Calculated properties

r2SCAN+rVV10 predicts that the reaction O-Sn(NMe2)(OH)2* + H2O → O-Sn(OH)3* + HNMe2 (co-reactant's ligand exchange; following O-H* + Sn(NMe2)4 → O-Sn(NMe2)3* + HNMe2 and then O-Sn(NMe2)3* + H2O → O-Sn(NMe2)2(OH)* + HNMe2 and then O-Sn(NMe2)2(OH)* + H2O → O-Sn(NMe2)(OH)2* + HNMe2; the grafted Sn is bonded to one O of the surface) on α-cristobalite SiO2(101) surface with 4.9 single silanol groups/nm² (simulation cell of area 1.63 nm²) has a highest occupied level of the slab relative to the vacuum level after the reaction and removal of any gaseous product of -7.94 eV, a slab LUMO energy relative to vacuum after the reaction step (any gaseous product removed) of -2.94 eV and an outward dipole of the supercell after the reaction and removal of any gaseous by-product, minus that of the pre-reaction surface of -0.18 e Å. r2SCAN+rVV10 predicts that the etch step (*Ge)GeCl3 + HF(g) → *GeH + GeCl3F(g) (HF breaking the last Ge-Ge back bond; once the site has reacted with 2 Cl2) on (2×1)-reconstructed Ge(100) surface with each dimer atom capped by a single Cl (in-plane cell area of 1.28 nm²) (remark: includes the strain of a crowded layer; its k-points omit Γ, so the gap may be too wide) has an E_HOMO (slab, before reaction, vs. vacuum) of -6.62 eV and a vacuum-aligned LUMO level of the starting slab of -5.31 eV. r2SCAN+rVV10 predicts that the etch step (*Si)(*SiF)2SiF + Cl2(g) → (*Si)(*SiF)SiClF + *SiClF (Cl2 breaking the Si-Si chain bond) on Si(110), with one F on each top Si atom (1.25 nm² cell) (remark: its k-points omit Γ, so the gap may be too wide) has an E_HOMO (slab, before reaction, vs. vacuum) of -7.01 eV, a vacuum-aligned LUMO level of the starting slab of -5.02 eV, a highest occupied energy level of the slab relative to vacuum after the reaction step and removal of any gaseous product of -6.95 eV and a lowest unoccupied energy level of the slab relative to vacuum after the reaction step and removal of any gaseous product of -4.96 eV. r2SCAN+rVV10 predicts that the etch step (*N)2(*NH)Si(CF3) + HF(g) → (*N)2(*NH)SiF + CHF3(g) (HF replacing CF3) on β-Si3N4(0001) (NH2: 6.0 nm⁻², NH: 6.0 nm⁻²) (in-plane cell area of 1.50 nm²) has an E_HOMO (slab, before reaction, vs. vacuum) of -4.63 eV, a vacuum-aligned LUMO level of the starting slab of -0.63 eV and a difference in outward supercell dipole between the transition state and the starting surface (TS minus surface) of -0.62 e Å. r2SCAN+rVV10 gives the etch step (*Ge)(*Si)(*SiH)GeH + H2O(g) → (*Ge)(*Si)GeH(OH) + *SiH2 (H2O breaking the Ge-Si dimer bond) on (100) surface of Si0.5Ge0.5 in the 2×1 reconstruction with one H at each end of every dimer (at the Ge initially bonded to H (1.54 Å), Si (2.40 Å), Si (2.46 Å) and Ge (2.44 Å), breaking its 2.46 Å bond, 1.22 nm² cell) (remark: its k-points omit Γ, so the gap may be too wide; one random arrangement of the alloy) an E_HOMO (slab, before reaction, vs. vacuum) of -5.06 eV and a vacuum-aligned LUMO level of the starting slab of -3.38 eV.